First-principles data

[hybrid DFT (HSE06)] LaRhNiSnAs (P4/nmm), (100) surface, 6.4 Å film: DOS near E_F (about ±0.2 eV) = 0.590 states/eV per atom
[v2-sregTM] Pt2CuZn (R-3m), (11-20) surface, 8.3 Å film: DOS near E_F (about ±0.2 eV) = 0.534 states/eV per atom
[DFT (r2SCAN)] Y2TeSe (P63/mmc), (11-20) surface, 4.1 Å film: DOS near E_F (about ±0.2 eV) = 0.704 states/eV per atom
[hybrid DFT (HSE06)] Ni₂La₃Ge₂ (010) (Immm, orthorhombic), film thickness 8.6 Å: DOS near E_F (about ±0.2 eV) = 0.412 states/eV per atom
[r²SCAN+rVV10+SOC] Pt₂BaSb₂ (110) (C2/m, monoclinic), film thickness 4.8 Å: DOS near E_F (about ±0.2 eV) = 0.496 states/eV per atom
[r²SCAN+rVV10] Al₁₂Ni (001) (Im-3, cubic), film thickness 3.7 Å: DOS near E_F (about ±0.2 eV) = 0.360 states/eV per atom
[DFT-PBEsol] CrW₄Ta₃ (110) (P4/mmm, tetragonal), film thickness 6.7 Å: DOS near E_F (about ±0.2 eV) = 0.897 states/eV per atom
[DFT (LDA)] Al₂Zn₃Pd₂ (C2/m, monoclinic): DOS near E_F (about ±0.2 eV) = 0.193 states/eV per atom
[rMS-RPBEl] Al₄Cr, (101)-oriented film, ~12 Å slab cut parallel to the {215} planes of the tetragonal parent structure: DOS near E_F (about ±0.2 eV) = 0.456 states/eV per atom, spin polarization near the Fermi level = -18.81 %, maximum local spin moment = 2.773 Bohr magnetons
[hybrid DFT (HSE06)] Al₄Pd₃Mn (110) (P4/mmm, tetragonal), film thickness 6.3 Å: DOS near E_F (about ±0.2 eV) = 0.342 states/eV per atom, spin polarization near the Fermi level = -1.75 %, maximum local spin moment = 3.919 Bohr magnetons
[hybrid DFT (HSE06)] Fe5Si (P4/mmm), (101) surface, 10.6 Å film: DOS near E_F (about ±0.2 eV) = 0.283 states/eV per atom, spin polarization near the Fermi level = -30.35 %, maximum local spin moment = 3.207 Bohr magnetons
[r²SCAN+rVV10] CoRu₃WSi₅ (110) (P4mm, tetragonal), film thickness 8.2 Å: DOS near E_F (about ±0.2 eV) = 0.480 states/eV per atom
[DFT (r2SCAN)] SnIn₆Au₂ (10-10) (P-3m1, trigonal), film thickness 12.1 Å (remark: doubtful): DOS near E_F (about ±0.2 eV) = 0.350 states/eV per atom
[DFT-PBEsol] HfGe₂ (110) (Cmcm, orthorhombic), film thickness 14.7 Å: DOS near E_F (about ±0.2 eV) = 0.335 states/eV per atom
[vdW-DF3-opt1] InNiRhMg (110) (F-43m, cubic), film thickness 6.6 Å: DOS near E_F (about ±0.2 eV) = 0.444 states/eV per atom
[DFT-PBEsol] Ca3Pt4Si2 (C2/m), (010) surface, 4.2 Å film: DOS near E_F (about ±0.2 eV) = 0.463 states/eV per atom
[hybrid DFT (HSE06)] Al₂CuAg₂ (Imm2, orthorhombic): DOS near E_F (about ±0.2 eV) = 0.264 states/eV per atom
[hybrid DFT (HSE06)] AlInPSb (P2₁/m, monoclinic): DOS near E_F (about ±0.2 eV) = 0.247 states/eV per atom
[DFT (r2SCAN)] Mo₃Ta₃C₄ (110) (P4mm, tetragonal), film thickness 8.8 Å: DOS near E_F (about ±0.2 eV) = 0.468 states/eV per atom
[DFT-PBEsol] Pt₂RhGe₄ (010) (C2/m, monoclinic), film thickness 6.7 Å: DOS near E_F (about ±0.2 eV) = 0.458 states/eV per atom
[DFT-PBEsol] Ni₂PdPt (11-20) (R-3m, rhombohedral), film thickness 5.3 Å: DOS near E_F (about ±0.2 eV) = 1.767 states/eV per atom, spin polarization near the Fermi level = -71.51 %, maximum local spin moment = 0.944 Bohr magnetons
[vdW-DF2] PtRu₂Ti₃ (110) (P4/mmm, tetragonal), film thickness 4.4 Å (remark: doubtful): DOS near E_F (about ±0.2 eV) = 0.873 states/eV per atom
[hybrid DFT (HSE06)] LaPt4Zn2Al (R-3m), (10-10) surface, 4.9 Å film (remark: doubtful): DOS near E_F (about ±0.2 eV) = 0.437 states/eV per atom
[DFT-PBEsol] RhRuTi₂ (Fm-3m, cubic): DOS near E_F (about ±0.2 eV) = 0.913 states/eV per atom, average band velocity magnitude at E_F = 3.294 10⁵ m/s
[optPBE-vdW] HgTm (110) (Pm-3m, cubic), film thickness 5.2 Å: DOS near E_F (about ±0.2 eV) = 4.062 states/eV per atom, spin polarization near the Fermi level = -81.79 %, maximum local spin moment = 1.196 Bohr magnetons
[r²SCAN+SOC] InAuMgCa (110) (C2/m, monoclinic), film thickness 8.2 Å: DOS near E_F (about ±0.2 eV) = 0.634 states/eV per atom
[HSEsol] Mo₆W₃Nb (010) (P2₁/m, monoclinic), film thickness 8.9 Å: DOS near E_F (about ±0.2 eV) = 0.588 states/eV per atom
[DFT-PBEsol] Zr3CuAl3Si2 (P-62m), (10-10) surface, 5.8 Å film: DOS near E_F (about ±0.2 eV) = 0.693 states/eV per atom
[DFT-PBEsol] Pt₃Co₇ (100) (C2/m, monoclinic), film thickness 12.8 Å: DOS near E_F (about ±0.2 eV) = 1.172 states/eV per atom, spin polarization near the Fermi level = -67.54 %, maximum local spin moment = 1.994 Bohr magnetons
[hybrid DFT (HSE06)] Al₂CuNiLa (100) (P4/nmm, tetragonal), film thickness 10.6 Å: DOS near E_F (about ±0.2 eV) = 0.597 states/eV per atom
[BEEF-vdW] ZnAg₆Au₅ (001) (Immm, orthorhombic), film thickness 6.0 Å (remark: doubtful): DOS near E_F (about ±0.2 eV) = 0.328 states/eV per atom
[DFT (LDA)] Ti₅MgN₆ (010) (C2/m, monoclinic), film thickness 13.4 Å: DOS near E_F (about ±0.2 eV) = 0.370 states/eV per atom